[r²SCAN+rVV10] Ta2 Te6 V1 [C2/m]: interlayer d-spacing of the bulk = 6.75 Å, shortest interlayer contact = 3.82 Å
[r²SCAN+rVV10] LiZnCl3 [Cmc21]: interlayer d-spacing of the bulk = 9.54 Å, shortest interlayer contact = 3.73 Å